| compound | symmetry | case | theory | remark | result |
|---|---|---|---|---|---|
| monoclinic Cs1 Hg2 Se2 Te2 Tl1 | C2, monoclinic | - | vdW-DF2 | doubtful: it includes the strain energy of another functional's geometry | energy of formation -0.34 eV per atom |
| monoclinic Ba-Sr-Ca compound BaSr₄Ca₈ | C2/m, monoclinic | (100) slab, 6.3 Å film | DFT-PBEsol | - | mean distance to the nearest neighbour 3.698 Å; distance between the film's outermost nuclei 7.430 Å; shortest distance between two atoms 3.515 Å |
| Ca3SiO | Imma | C substituting for O, 1 in 6 | DFT-PBEsol | - | substitution energy 8.18 eV |
| RbKSe5 | Cm | - | DD-RSH-CAM | - | calculated widest gap near the Fermi level 1.727 eV; calculated gap between filled and empty levels 1.727 eV |
| monoclinic V6C5 | C2/m | (110) surface, 8.4 Å film | DFT-PBEsol | - | surface energy 3.26 J/m² |
| cubic B1 Ni6 Sn2 | Fm3̄m, cubic | (111) slab, 8.7 Å film | DFT-PBEsol | - | calculated band gap 0.00 eV |
| tetragonal titanium platinum gallium antimonide Ti₂Pt₂GaSb | I4̄2d, tetragonal | (110) slab, 6.4 Å film | WC | - | work function 3.93 eV |
| Nb-Rh-Al compound NbRhAl₂ | - | (110)-cut slab, about 8 Å thick (on the ordered crystal's own axes), with Ru for the outermost Al | DFT (r2SCAN) | - | density of states within about 0.2 eV of the Fermi level 0.792 states/eV per atom |